Simulation summary

compound, space group, case, functional, result
Co4 Mo1 Pt1, F-43m, "neutral Mo-on-Pt antisite (Mo_Pt), supercell size: 24 atoms", DFT-r2SCAN, density of states within about 0.4 eV of the Fermi energy 0.926 states/eV per atom; near-E_F spin polarization -44.17 %; total spin moment m_s of the cell 27.7 μB; largest atomic spin magnetic moment 1.863 μB
Al1 Cu2 In1 Ni2 Ti2, P-4m2, "neutral Ti vacancy (V_Ti) (8-fold site), supercell size: 32 atoms", DFT (LDA), density of states within about 0.4 eV of the Fermi energy 0.606 states/eV per atom
BaRhAl6, P4/mmm, "neutral Al-on-Rh antisite, 32-atom cell", DFT-HSE06, density of states within about 0.4 eV of the Fermi energy 0.270 states/eV per atom
LaAg2Al2, Cmme, "Au substituting for Ag (4-fold site), 1 in 12", HISS, density of states within about 0.4 eV of the Fermi energy 0.450 states/eV per atom
Mg2 Si2 Y1, P2/m, -, DFT-HSE06, density of states within about 0.4 eV of the Fermi energy 0.260 states/eV per atom
Fe2 W1, P63/mmc, -, DFT-r2SCAN, density of states within about 0.4 eV of the Fermi energy 0.933 states/eV per atom; near-E_F spin polarization -6.75 %; largest atomic spin magnetic moment 2.420 μB
Al11 Fe1 La1, P-1, "neutral Al vacancy (V_Al) (next to 8 Al and 2 Fe), supercell size: 26 atoms", DFT-PBEsol, density of states within about 0.4 eV of the Fermi energy 0.470 states/eV per atom
TiPd2, I4/mmm, "Sb substituting for Pd, 1 in 18", vdW-DF, density of states within about 0.4 eV of the Fermi energy 0.569 states/eV per atom
B2 Ga1 In1 Nb4, P-6m2, -, WC, density of states within about 0.4 eV of the Fermi energy 0.340 states/eV per atom
Cu5 Ni1 Pt1, P1, -, DFT-r2SCAN, density of states within about 0.4 eV of the Fermi energy 0.504 states/eV per atom; alloy formation enthalpy from the R-3 parent compounds PtNi6 and PtCu6 16.56 meV atom⁻¹
Ag4 Ba2 Ge1 Sn3, Amm2, -, DFT-HSE06, density of states within about 0.4 eV of the Fermi energy 0.323 states/eV per atom; alloy formation enthalpy from the I4/mmm parent compounds BaAg2Sn2 and BaAg2Ge2 -2.153 meV atom⁻¹
Ag1 Ga4 Zn7, P-3m1, "Li incorporated on the Ag sublattice (Li_Ag), 1 in every 4 substituted", DFT-r2SCAN, density of states within about 0.4 eV of the Fermi energy 0.261 states/eV per atom
Al1 Ge2 Mo2 Si1, Amm2, -, WC, density of states within about 0.4 eV of the Fermi energy 0.406 states/eV per atom
Al1 Mg6 Zn1, P-6m2, "Ge incorporated on the Al sublattice (Ge_Al), 1 in every 6 substituted", optPBE-vdW, density of states within about 0.4 eV of the Fermi energy 0.377 states/eV per atom
Ge1 In1 Zr4, P4/mcc, "Cd incorporated on the In sublattice (Cd_In), x_Cd = 25%", DFT (LDA), density of states within about 0.4 eV of the Fermi energy 0.958 states/eV per atom
Nb1 Pd2 Pt5, I4/mmm, "Ta incorporated on the Nb sublattice (Ta_Nb), 1 in every 5 substituted", r2SCAN-L, density of states within about 0.4 eV of the Fermi energy 0.872 states/eV per atom
AlB2-type ScB2, P6/mmm, "Pb substituting for Sc, 12.5% Pb", DFT-PBEsol, density of states within about 0.4 eV of the Fermi energy 0.312 states/eV per atom
Ge3 Ti5, Fmmm, "neutral H interstitial (H_i), supercell size: 32 atoms", DFT-HSE06, density of states within about 0.4 eV of the Fermi energy 0.706 states/eV per atom
Ir2 La1 Ti2, I4/mmm, "neutral Ti self-interstitial (Ti_i), supercell size: 25 atoms", DFT-r2SCAN, density of states within about 0.4 eV of the Fermi energy 0.781 states/eV per atom
In3 Sc10 Te3, P-62m, -, r2SCAN+rVV10, density of states within about 0.4 eV of the Fermi energy 0.760 states/eV per atom
Sc3SiSe2, C2/c, "neutral Sc vacancy (site 1 of 2), 36-atom cell", DFT-HSE06, density of states within about 0.4 eV of the Fermi energy 0.182 states/eV per atom
Ag6 Au5 Cu1, Immm, -, DFT-r2SCAN, density of states within about 0.4 eV of the Fermi energy 0.259 states/eV per atom
theta-Al2Cu, -, "Mn incorporated on the Cu sublattice (Mn_Cu), x_Mn = 12.5%", DFT-r2SCAN, density of states within about 0.4 eV of the Fermi energy 0.359 states/eV per atom; near-E_F spin polarization -4.22 %; total spin moment m_s of the cell 2.824 μB; largest atomic spin magnetic moment 2.877 μB
Ir1 Sc2, Fd-3m, "Ru incorporated on the Ir sublattice (Ru_Ir), 1 in every 8 substituted", AM05, density of states within about 0.4 eV of the Fermi energy 0.826 states/eV per atom